CoPtNiAl3 (P4/mmm) was studied in r2SCAN, where its lattice parameter along the a axis equals 2.835 Å and its lattice parameter c equals 18.61 Å.
Within LDA, C1 Nb1 Se2 Ta1 (#8) (remark: doubtful: it includes the strain energy of another functional's geometry) is found to have an E_form of -0.85 eV per atom.
K1 O3 Ru1 (#14) was studied in BEEF-vdW (remark: doubtful: it includes the strain energy of another functional's geometry), where its E_form equals -1.27 eV per atom.
The (110) facet of Al5 Ni4 Ru1 (#123) (8.2 Å film) was studied in PBEsol, where its mean density of states in a window of roughly ±0.2 eV centred on EF equals 0.579 states/eV per atom.